First-principles data

Task: estimate the r2SCAN+rVV10 result for oxygen-deficient, aluminum-doped HfO₂ in the tetragonal P42/nmc structure (compensating vacancies on 1.56% of O sites, dopants on 6.25% of cation sites and filling one by one the adjacent cation layers stacked along b of the polar cell) (no external stress, supercell composition Hf₃₀Al₂O₆₃) (remark: not checked against measurements; the cell is held, and may deform if free).
Answer: mean optical permittivity 4.64

Q: What does DFT (r2SCAN) give for a Zn atom (bonded to 4 O; 3.60 Å from the defect) at interstitial H (charge +1; as a hydroxyl; nearest metals Zn at 2.4 Å, In at 2.5 Å, In at 2.7 Å, In at 2.7 Å and Zn at 3.6 Å) in low-density amorphous InGaZnO₄ (5.24 g/cm³) (remark: not checked against measurements; a learned potential made the glass; without the cell's charged background, about 0.2 eV higher per unit of positive charge; with the core hole its sign may differ)?
A: The initial-state Zn 1s binding-energy shift (relative to its element's mean in the defect-free film) is 0.17 eV and the initial-state Zn 1s binding-energy shift (relative to the same atom without the defect) is 0.12 eV.

Task: estimate the CCSD(T)//ωB97X-D3(BJ) result for the loss of Br⁻ from ZrClBr on gas-phase electron attachment to leave neutral ZrCl (remark: not checked against measurements; a ground state's spin is unsure).
Answer: thermochemical threshold energy at 0 K 1.52 eV

Task: estimate the HSE06-D3(BJ)//r2SCAN+rVV10 result for the reaction C3H9OSi* + H2 → C3H10OSi + H* at a full inhibitor layer of (dimethylamino)trimethylsilane (bound by SiMe3(NMe2) + H* → SiC3H9* + C2H7N; 3.0 per nm²) on hydroxylated (1̄11) surface of monoclinic ZrO₂, with 4.5 bridging OH groups per nm² (A = 1.33 nm² per cell) (remark: r2SCAN+rVV10 missed its lab check on layers' densities and losses).
Answer: reaction energy (from the separated reactants to the adsorbed products) 0.93 eV, reaction energy (from the separated reactants to the separated products) 2.17 eV and desorption energy of the gaseous product 1.24 eV